Computed values

1. bare Pnma-NiSi(010) (shortest cell edge along b), surface Ni atom (bonded to 4 Si, and to 2 C of the adsorbate; 0.2 Å above the adsorbate-free surface's top heavy atom) beside reacted MgCp2 (split into C5H5Mg (on Ni) and C5H5 (on Ni and Si)), adsorption density 0.89 nm⁻²: PBEsol ΔSCF on r²SCAN+rVV10 geometries (remark: its lab check passed, but had no case like this; the thin slab distorts; the surface is metastable, as it has a lower form; other products may be lower) Ni 2p3/2 binding energy shift relative to the substrate peak -0.59 eV